DFT results

Calculations on the (10-10) surface of TaC (P63mc) (8.8 Å film) with DFT-PBEsol yield a mean nearest-neighbour distance of 2.033 Å, a slab thickness between the outermost nuclei of 7.821 Å and a shortest interatomic distance d<sub>min</sub> of 1.997 Å.
With DFT-PBE, we obtain for orthorhombic FeCo (100) (No. 65) (8.5 Å film) a mean nearest-neighbour distance of 2.398 Å, a slab thickness between the outermost nuclei of 7.008 Å and a shortest interatomic distance d<sub>min</sub> of 2.370 Å.
Calculations on the (11-20) surface of ZrTiN2 (P-6m2) (7.6 Å film) with DFT-PBEsol yield a mean nearest-neighbour distance of 2.066 Å, a slab thickness between the outermost nuclei of 6.192 Å and a shortest interatomic distance d<sub>min</sub> of 1.963 Å.
With DFT-PBEsol, we obtain for a (001) slab of MoSi<sub>2</sub> (about 8 Å thick, with As for the outermost Si) a mean nearest-neighbour distance of 2.614 Å, a thickness d from the bottommost to the topmost atom of 6.721 Å and a nearest-neighbour distance from a substitution site to the rest of the slab of 2.672 Å.
With DFT-PBEsol, we obtain for the (010) surface of In3Al2P4Sb (Cm) (4.1 Å film) a mean nearest-neighbour distance of 2.418 Å, a slab thickness between the outermost nuclei of 3.545 Å and a shortest interatomic distance d<sub>min</sub> of 2.294 Å.
Calculations on a nanosheet of 6H-CdI<sub>2</sub> (No. 164) (4 layers) with PBE+D3(BJ) yield a mean nearest-neighbour distance of 2.999 Å, a thickness d from the bottommost to the topmost atom of 24.08 Å and a mean interlayer d-spacing of 6.870 Å.
Calculations on tetragonal Al<sub>2</sub>GaScN<sub>4</sub> (110) (No. 99) (10.7 Å film) with DFT-PBE yield a mean nearest-neighbour distance of 2.024 Å, a slab thickness between the outermost nuclei of 8.845 Å and a shortest interatomic distance d<sub>min</sub> of 1.917 Å.
Calculations on a nanosheet of rhombohedral Bi<sub>2</sub>S<sub>3</sub> (No. 166) (1 layer) with PBE+D3(BJ) yield a mean nearest-neighbour distance of 2.777 Å, a thickness d from the bottommost to the topmost atom of 6.644 Å and a unit cell dimension a of 3.997 Å.
With DFT-PBE, we obtain for hcp Ru (0001) (No. 194) (12.9 Å film) a mean nearest-neighbour distance of 2.610 Å, a slab thickness between the outermost nuclei of 10.56 Å and a shortest interatomic distance d<sub>min</sub> of 2.585 Å.
With DFT-PBE, we obtain for orthorhombic NiPdGeSi (100) (No. 31) (8.4 Å film) a mean nearest-neighbour distance of 2.352 Å, a slab thickness between the outermost nuclei of 6.827 Å and a shortest interatomic distance d<sub>min</sub> of 2.221 Å.
With DFT-PBE, we obtain for the (11-20) surface of InAlPSb (P3m1) (8.5 Å film) a mean nearest-neighbour distance of 2.515 Å, a slab thickness between the outermost nuclei of 7.718 Å and a shortest interatomic distance d<sub>min</sub> of 2.352 Å.
With PBE+D3(BJ), we obtain for a sheet of BiSbSTe2 (R3m) (2 layers) a mean nearest-neighbour distance of 2.929 Å, a thickness d from the bottommost to the topmost atom of 16.94 Å and a mean interlayer d-spacing of 9.732 Å.